crystal	system	theory	remark	EB(W 4f7/2) (EF = 0, calibrated to one experimental line) [eV]	ΔBE(W 4f7/2) vs. the substrate peak [eV]
clean W(110)	surface W atom (bonded to 2 H and 10 W; level with the adsorbate-free surface's top heavy atom) beside reacted H2 (split into 2 × H (on W)), θ = 0.88 nm⁻²	RPBE ΔSCF on r²SCAN+rVV10 geometries	its lab check passed, but had no case like this; other products may be lower	31.25	-0.14